DFT results

r²SCAN run on 4H-SiC (P63mc), F on C's site next to a vacancy of C, 4H polytype, charge -1, on the C site with 4 Si at 1.89 Å (remark: such values missed their lab check) finished: ΔEB(C 1s) w.r.t. perfect bulk (initial-state approx., 1 atom, 4.5 Å from defect center) = -0.01 eV
r²SCAN run on carbon (C) (Fd3̄m), N interstitial, charge +1 (remark: such values missed their lab check) finished: average initial-state C 1s core-level shift (CLS, binding-energy scale) from pristine bulk for 2 atoms in the shell 2.6 Å from the defect center, lower in value of the shell's 2 environments = 1.08 eV, initial-state ΔEB(C 1s) w.r.t. perfect crystal (avg. of 2 atoms at r = 2.6 Å from defect center, higher-valued of 2 site types at this r) = 1.25 eV, initial-state C 1s core-level binding-energy shift relative to the perfect crystal, averaged over 2 atoms 3.1 Å from the defect center = 1.14 eV